With HSE06 ΔSCF on r2SCAN+rVV10 geometries, we obtain for a Hf atom (in C4H12HfN2; bonded to 2 N, and to 3 O of the surface) of the adsorbed product of the step O-H* + O-Hf(NMe2)3* → (O)2Hf(NMe2)2* + HNMe2 (earlier: Hf(NMe2)4 binds at O-H and loses NMe2 as HNMe2) on hydroxylated m-HfO2(001) at a bridging OH coverage of 7.6 nm⁻² (θ = 0.95 nm⁻²) (remark: its lab check passed, but had no case like this; its calibration, in a metal, may not carry over; the product may have lower forms; less sure for a transition metal in a compound) an EB(Hf 4f7/2) (adsorbate-free surface E_vac = 0, calibrated to one experimental line) of 20.88 eV.